Simulation summary

* low quartz (O2Si), C at the O position complexed with an interstitial Cu atom, q = -1: DFT (r2SCAN) Bader effective charge of an individual Si atom at a distance of 0.7 Å from the defect center 3.11 e, Bader effective charge of an individual O atom at a distance of 1.2 Å from the defect center -1.59 e, Bader effective charge of an individual O atom at a distance of 1.6 Å from the defect center -1.64 e, Bader effective charge of an individual O atom at a distance of 1.8 Å from the defect center -1.64 e, Bader effective charge of an individual O atom at a distance of 3.2 Å from the defect center -1.45 e, Bader effective charge of an individual O atom at a distance of 3.4 Å from the defect center -1.63 e
* free pair of neutral osmium and bismuth atoms, lowest electronic state found, unrestricted calculation: scalar-relativistic r²SCAN expectation value of the total spin-squared operator S² at r = 1.6 Å 0.76, expectation value of the total spin-squared operator S² at r = 1.8 Å 0.77, expectation value of the total spin-squared operator S² at r = 2 Å 0.81, expectation value of the total spin-squared operator S² at r = 2.2 Å 1.01, expectation value of the total spin-squared operator S² at r = 2.4 Å 1.52